Simulation summary

MgAu₄In [Cmmm, orthorhombic]; r2SCAN; imaginary part of the interband dielectric function at 0.5 eV 35; imaginary part of the interband dielectric function at 0.75 eV 43; imaginary part of the interband dielectric function at 1 eV 38; imaginary part of the interband dielectric function at 1.25 eV 24; imaginary part of the interband dielectric function at 1.5 eV 16; imaginary part of the interband dielectric function at 2 eV 8.5
ordered Ba₁.₅Sr₁.₅Au₂ [Amm2, orthorhombic]; r2SCAN; plasma frequency 2.20 eV; Fermi velocity vF (rms) 3.04 ×10⁵ m/s; ρλ 32.4 ×10⁻¹⁶ Ω m²; minimum plasma frequency 1.95 eV; maximum plasma frequency 2.42 eV; resistivity–mean free path product along the best axis 27.9 ×10⁻¹⁶ Ω m²
Ag₃TeS₄ [I-42m, tetragonal]; r²SCAN+rVV10; ρλ along the worst axis 93.0 ×10⁻¹⁶ Ω m²
HfPdAl [Pnma, orthorhombic]; r2SCAN; atomic volume 17 Å³ per atom
Li₄AgGaAl₂ [P-4m2, tetragonal]; r2SCAN; atomic volume 15 Å³ per atom
Na₄SrAs₂ [R-3m, rhombohedral]; r²SCAN+rVV10; calculated band-gap energy 1.1 eV
Tl2PO3 [Pbca]; r2SCAN; average Tl Bader charge 0.76 e; average P Bader charge 3.02 e; average O Bader charge -1.51 e
TaFeNiPt [Pmmm, orthorhombic]; r2SCAN; number of 5d electrons per tantalum atom in filled states 4.0; centroid of the occupied Ta 5d PDOS (EF = 0) -3.43 eV; number of 3d electrons per iron atom in filled states 6.8; centroid of the occupied Fe 3d PDOS (EF = 0) -2.62 eV; number of 3d electrons per nickel atom in filled states 8.8; centroid of the occupied Ni 3d PDOS (EF = 0) -2.31 eV
Zr₂NiAl₂ [C2/c, monoclinic]; r2SCAN; Zr 4d partial density of states at the Fermi level per eV per Zr atom 1.34; Ni 3d partial density of states at the Fermi level per eV per Ni atom 0.74; Al 3p partial density of states at the Fermi level per eV per Al atom 0.31
Ca₅Zn₆ [Cmmm, orthorhombic]; r2SCAN; enthalpy of formation -0.3 eV/atom
Y3Pd2Zn3 [P-62m]; r2SCAN (remark: metallic, and in good metals electrons carry most of the heat); B/G 3.28; longitudinal sound velocity 4.02 km/s; vt 1.87 km/s; average sound velocity 2.11 km/s; Debye temp. 228 K; κL,min 0.57 W/m-K
ZrPdZn₂ [P2₁/m, monoclinic]; r2SCAN; Zn–Zn nearest-neighbor distance 2.46 Å; nearest-neighbour Pd–Zn distance 2.54 Å; nearest-neighbour Zr–Pd distance 2.72 Å